Simulation summary

CuHg2InS4 (Pmn21), In on Hg's site by r2SCAN with HSE06 band edges → transition level above valence band (+1/0) 0.72 eV, transition level below conduction band (+1/0) 0.00 eV
LiNb6Cl19 (#51), O_Cl, Wyckoff 4j, x = 0.05, y = 0.5, z = 0.34 by r2SCAN+rVV10 with HSE06 band edges → transition level above valence band (+1/0) 0.27 eV, transition level below conduction band (+1/0) 1.42 eV, transition level above valence band (0/-1) 1.12 eV, transition level below conduction band (0/-1) 0.56 eV
Al0.633V0.367Sb (F-43m), random alloy by r2SCAN+rVV10 → mean sizes of spin moments in atomic spheres (V) 2.08 μB, mean sizes of spin moments in atomic spheres (Sb) 0.07 μB
Sr2Cr3O8 (010) (#2), O-terminated, with O and Sr beneath by r2SCAN+U → moment within spheres of topmost atoms (Cr) 1.54 μB
CdC12N2H10Br2 (P-1), (100) surface, ending in Br over H by r2SCAN+rVV10 → outer atoms move out from slab middle (Br) 0.12 Å
spinel CdRh2O4 (111), terminated by a half layer of Rh, with Cd beneath by r²SCAN → tensile surface stress averaged over directions -0.8 N/m
BaFe2As2 (I4/mmm), (103) surface, ending in Fe over As by r²SCAN → moment within spheres of topmost atoms (Fe) 2.95 μB
CuBS2 (I-42d), (110) surface, ending in S over CuB by r²SCAN → surface energy 0.36 J/m2
MnVTe4 (#10) by r2SCAN+rVV10 → magnetic moment 0.77 μB/atom
ZnP4O11 (010) (#2), O-terminated, with O, 2 O, P, PO, P and O beneath, from the bulk band edges by r²SCAN → electron affinity 3.46 eV
orthorhombic ZnSiN2 (#33), N_i, at the defect's most favorable μ limit by r2SCAN with HSE06 band edges → formation energy with Fermi level at valence band top (charge +3) 3.09 eV, formation energy with Fermi level at valence band top (charge +2) 2.90 eV, formation energy with Fermi level at valence band top (charge +1) 3.82 eV, formation energy with Fermi level at valence band top (charge 0) 5.99 eV, formation energy with Fermi level at valence band top (charge -1) 8.91 eV, formation energy with Fermi level at valence band top (charge -2) 14.09 eV
Cu2ZrTe2S (40-1) (#12), Te-terminated, with a half layer of Cu and Te beneath, from the bulk band edges by HSE → electron affinity 4.04 eV
Ca2ZnSi3 (010) (#69), terminated by a half layer of Ca, with ZnSi3 beneath by r²SCAN → tensile surface stress averaged over directions 0.4 N/m
VOF3 (#14), H_i by DD-RSH-CAM (remark: further charges may be stable) → transition level above valence band (+1/0) 3.93 eV, transition level below conduction band (+1/0) 4.71 eV
wurtzite AlN (#186), Hf_Al-Ge_Al associate by HSE → metastable transition level above valence band (+2/+1) 4.16 eV, metastable transition level below conduction band (+2/+1) 1.44 eV, metastable transition level above valence band (+1/0) 3.66 eV, metastable transition level below conduction band (+1/0) 1.94 eV
half-Heusler YPdSb (111) (#216), terminated by a half layer of Y, with Sb beneath and, on the other side, terminated by a half layer of Y, with Pd beneath by r²SCAN → mean surface energy 1.60 J/m², mean tensile surface stress averaged over directions 0.1 N/m
NZP-type BaZr4(PO4)6, Tm_Ba by r2SCAN with HSE06 band edges → zero phonon line (hole capture at charge 0) 5.38 eV, relaxation energy (hole capture at charge 0) 0.90 eV, mean phonon energy (hole capture at charge 0) 79 meV, classical barrier to nonradiative capture (hole capture at charge 0) 5.56 eV, emission peak if radiative (hole capture at charge 0) 4.48 eV, emission width at 300 K (hole capture at charge 0) 0.66 eV
TiW (Fd-3m), dilute Ba solute by r²SCAN (remark: it replaces W; with a chemical potential of -0.11 eV for the replaced atom) → heat of solution from its element 4.87 eV
GeAs (R3m) by r2SCAN+rVV10 → layer thickness between outermost nuclei 4.70 Å, layer strain when freed -0.3 %, layer spacing in the crystal 7.86 Å, shortest contact between layers 3.84 Å
Sr2InTaO6 (#12), N_O, Wyckoff 8j, x = 0.04, y = 0.26, z = 0.3 by r2SCAN with HSE06 band edges → emission width at 300 K (electron capture at charge 0) 0.71 eV
Zn2Ni3O8 (110) (#12), O-terminated, with O and Zn beneath by r2SCAN+U → surface energy 1.43 J/m2
La4V5Si4O22 (001) (#12), terminated by a half layer of O, with 2 O and 2 La beneath and, on the other side, terminated by a half layer of O, with 2 O and 4 V beneath by r²SCAN → mean surface energy 1.45 J/m², mean tensile surface stress averaged over directions 0.0 N/m
NbRhGe (#216), H_i by r2SCAN with HSE06 band edges → transition level above valence band (+1/0) 1.34 eV, transition level below conduction band (+1/0) 0.00 eV
stannite Cu2HgGeS4 (001), terminated by a half layer of Cu, with 2 S beneath, from the bulk band edges by HSE → ionization potential 5.39 eV